At the HSE06 level, orthorhombic CsCaLaTe3 (Cmcm) shows a theoretical VBM–CBM gap of 2.25 eV.